Calculations on a polar o-phase (Pca21) HfO₂ (111) film with 6 layers of metal ions and vacuum on both sides ([001] polar axis, 1×2 in-plane cell, 2 × (OH⁻ added to the positive side, H⁺ to the negative side), 2 × Hf→Al substitution and 1 × O vacancy in each 90 Å² cell, dopants at mid-thickness) with r²SCAN+rVV10 (remark: not checked against measurements; sensitive to the arrangement of H; its sign can depend on which middle layer the dopants took) yield a ΔE_vac(doped) − ΔE_vac(undoped) with ΔE_vac taken as positive minus negative polar face of 0.08 eV.

Calculations on a free-standing (0001) film of 7 cation layers cut from wurtzite (P63mc) GaN (2×2 cell, with 3 × (OH⁻ added on the positive face and H⁺ added on the negative face), doped with 1 Sc for Ga per 35 Å² cell, dopants in the outermost cation layer at the polarization's positive face) with r²SCAN on r²SCAN+rVV10 geometries (remark: not checked against measurements; sensitive to the arrangement of H) yield a ΔE_vac(doped) − ΔE_vac(undoped) with ΔE_vac taken as positive minus negative polar face of 0.18 eV.

Calculations on an unsupported 6-cation-layer Hf₀.₅Zr₀.₅O₂ (101) slab cleaved from the tetragonal P42/nmc phase (indexed on a 3.6 × 3.6 × 5.2 Å cell, Hf and Zr in alternate planes, with 2 H2O taken up on each face, doped with 1 Ge for Hf per 45 Å² cell, dopants in the middle layers) with LDA on r²SCAN+rVV10 geometries (remark: not checked against measurements; sensitive to the arrangement of H; its sign can depend on which middle layer the dopants took) yield a change with doping in E_vac(high) − E_vac(low), with high and low denoting the faces as ranked before doping of -0.08 eV.

Calculations on a polar o-phase (Pca21) Hf₀.₅Zr₀.₅O₂ (100) film with 6 layers of metal ions and vacuum on both sides (polar axis c, Hf and Zr in alternate planes, 1×2 cell, bare, doped with 1 Ta for Hf and 1 N for O per 51 Å² cell, dopants in the middle layers) with r²SCAN+rVV10 (remark: not checked against measurements; the doped film is only metastable; its sign can depend on which middle layer the dopants took) yield a change with doping in E_vac(high) − E_vac(low), with high and low denoting the faces as ranked before doping of -0.10 eV.

Calculations on a polar o-phase (Pca21) ZrO₂ (001) film with 6 layers of metal ions and vacuum on both sides (polar axis ∥ c, per 1×2 cell of 53 Å²: 2 OH⁻ on the positive face, 2 H⁺ on the negative face, 1 Mg-for-Zr substitutions, 1 O vacancy, with Mg in the surface cation layer at the positive end of the polarization) with LDA on r²SCAN+rVV10 geometries (remark: not checked against measurements; the doped film is only metastable; includes a lasting rearrangement of the host; sensitive to the arrangement of H) yield a ΔE_vac(doped) − ΔE_vac(undoped) with ΔE_vac taken as positive minus negative polar face of -0.31 eV.

With PBEsol on r²SCAN+rVV10 geometries, we obtain for an M-phase (P21/c) Hf₀.₅Zr₀.₅O₂ (001) film with 6 layers of metal ions and vacuum on both sides (2×1 cell with Hf and Zr in alternating planes, unpassivated surfaces, 2 Y replacing Hf and 1 O vacancy per 53-Å² cell, dopants centrally placed) (remark: not checked against measurements; its sign can depend on which middle layer the dopants took) a change with doping in E_vac(high) − E_vac(low), with high and low denoting the faces as ranked before doping of 0.12 eV.

Calculations on an unsupported 6-cation-layer HfO₂ (101) slab cleaved from the tetragonal P42/nmc phase (indexed on a 3.6 × 3.6 × 5.2 Å cell, with 2 H2O taken up on each face, doped with 2 N for O and 1 O vacancy per 45 Å² cell, dopants in the outermost cation layer at the face with the lower vacuum level before doping) with PBEsol on r²SCAN+rVV10 geometries (remark: not checked against measurements; the doped film is only metastable; sensitive to the arrangement of H) yield a change with doping in E_vac(high) − E_vac(low), with high and low denoting the faces as ranked before doping of 0.35 eV.

Calculations on an M-phase (P21/c) Hf₀.₅Zr₀.₅O₂ (1̄11) film with 6 layers of metal ions and vacuum on both sides (Hf and Zr in alternate planes, with 2 H2O taken up on each face, doped with 1 Ti for Hf per 44 Å² cell, dopants in the middle layers) with PBEsol on r²SCAN+rVV10 geometries (remark: not checked against measurements; sensitive to the arrangement of H; its sign can depend on which middle layer the dopants took) yield a change with doping in E_vac(high) − E_vac(low), with high and low denoting the faces as ranked before doping of 0.11 eV.